First-principles data

Ar + Pt system (two neutral atoms in free space), different orbitals for different spins, lowest state found | scalar-relativistic r2SCAN | net number of unpaired electrons at 2.2 Å: 0.00 | net number of unpaired electrons at 2.4 Å: 2 | net number of unpaired electrons at 2.6 Å: 2 | net number of unpaired electrons at 2.8 Å: 2
Ti + Mn system (two neutral atoms in free space), different orbitals for different spins, lowest state found | scalar-relativistic MP2 (remark: unlike r2SCAN's) | net number of unpaired electrons at 0.25 Å: 3
N + Ba system (two neutral atoms in free space), different orbitals for different spins, lowest state found | scalar-relativistic r2SCAN | net number of unpaired electrons at 1.1 Å: 1 | net number of unpaired electrons at 1.2 Å: 1 | net number of unpaired electrons at 1.3 Å: 1 | net number of unpaired electrons at 1.4 Å: 1 | net number of unpaired electrons at 1.5 Å: 1 | net number of unpaired electrons at 1.6 Å: 1
Cd + W system (two neutral atoms in free space), different orbitals for different spins, lowest state found | scalar-relativistic r2SCAN | net number of unpaired electrons at 0.45 Å: 2 | net number of unpaired electrons at 0.5 Å: 2 | net number of unpaired electrons at 0.6 Å: 4 | net number of unpaired electrons at 0.7 Å: 2 | net number of unpaired electrons at 0.8 Å: 2 | net number of unpaired electrons at 0.9 Å: 2
an isolated pair of neutral Pd and Sn atoms, lowest electronic state found, spin-unrestricted | scalar-relativistic PBE0 (remark: unlike r2SCAN's) | net number of unpaired electrons at 0.45 Å: 0.00 | net number of unpaired electrons at 0.6 Å: 2
Y + Cs system (two neutral atoms in free space), different orbitals for different spins, lowest state found | scalar-relativistic r2SCAN | net number of unpaired electrons at 0.35 Å: 2 | net number of unpaired electrons at 0.4 Å: 2 | net number of unpaired electrons at 0.45 Å: 2 | net number of unpaired electrons at 0.5 Å: 2 | net number of unpaired electrons at 0.7 Å: 0.00 | net number of unpaired electrons at 0.8 Å: 0.00
Na + Os system (two neutral atoms in free space), different orbitals for different spins, lowest state found | scalar-relativistic r2SCAN | net number of unpaired electrons at 0.25 Å: 1 | net number of unpaired electrons at 0.3 Å: 1 | net number of unpaired electrons at 0.35 Å: 1 | net number of unpaired electrons at 0.4 Å: 1 | net number of unpaired electrons at 0.45 Å: 1 | net number of unpaired electrons at 0.5 Å: 1
I + Bi system (two neutral atoms in free space), different orbitals for different spins, lowest state found | scalar-relativistic Hartree-Fock (remark: unlike r2SCAN's) | net number of unpaired electrons at 0.6 Å: 2 | net number of unpaired electrons at 0.7 Å: 6 | net number of unpaired electrons at 0.8 Å: 6
B + Cr system (two neutral atoms in free space), different orbitals for different spins, lowest state found | scalar-relativistic r2SCAN | net number of unpaired electrons at 0.35 Å: 1 | net number of unpaired electrons at 0.4 Å: 1 | net number of unpaired electrons at 0.45 Å: 1 | net number of unpaired electrons at 0.5 Å: 1 | net number of unpaired electrons at 0.6 Å: 3 | net number of unpaired electrons at 0.7 Å: 3
La + Ta system (two neutral atoms in free space), different orbitals for different spins, lowest state found | scalar-relativistic r2SCAN | net number of unpaired electrons at 2 Å: 2 | net number of unpaired electrons at 2.2 Å: 2
W + Ir system (two neutral atoms in free space), different orbitals for different spins, lowest state found | scalar-relativistic r2SCAN | net number of unpaired electrons at 1 Å: 3 | net number of unpaired electrons at 1.1 Å: 3 | net number of unpaired electrons at 1.2 Å: 3 | net number of unpaired electrons at 1.3 Å: 3 | net number of unpaired electrons at 1.4 Å: 3 | net number of unpaired electrons at 1.5 Å: 3
B + Cs system (two neutral atoms in free space), different orbitals for different spins, lowest state found | scalar-relativistic MP2 (remark: unlike r2SCAN's) | net number of unpaired electrons at 0.35 Å: 0.00 | net number of unpaired electrons at 0.6 Å: 0.00